{"compound": "single Ge atom adsorbed on monolayer 1T-HfS₂", "method": "transition-state theory on rev-vdW-DF2 with r2SCAN+rVV10's prefactor", "remark": "the same calculation in r2SCAN+rVV10 missed its lab check on barriers", "k_hop per path along the easiest direction (T = 25 °C) [s⁻¹]": 29000, "k_hop per path along the easiest direction (T = 100 °C) [s⁻¹]": 1.2e+06, "k_hop per path along the easiest direction (T = 250 °C) [s⁻¹]": 9.2e+07, "k_hop per path along the easiest direction (T = 400 °C) [s⁻¹]": 1e+09}
{"compound": "otherwise clean InP(110)", "system": "reaction Ga(C2H5)2* → GaC2H5* + H* + C2H4(g) (β-hydride elimination; the group's β H atom goes to a surface In atom that is bonded to its site) at two bonded surface atoms (In-H and P-Ga(C2H5)2), 1.47 nm² cell", "method": "r2SCAN+rVV10", "remark": "not checked against measurements", "E_a (relative to the path's starting point) [eV]": 1.74, "reverse activation energy from the adsorbed products [eV]": 0.11, "max(E_j − E_i) over all states i and later states j of the reaction path, including the desorbed state [eV]": 1.98}